Q: What does HSE06 hybrid DFT give for Pd8Si2S(110) surface (C2/m, #12) (7.6 Å thin film) (remark: doubtful: it includes the strain energy of another functional's geometry)?
A: The surface energy per unit area is 1.12 J m-2.

Q: What does HSEsol give for TaNb4CN4(110) surface (I4mm, #107) (6.6 Å thin film) (remark: doubtful: it includes the strain energy of another functional's geometry)?
A: The surface energy per unit area is 1.80 J m-2.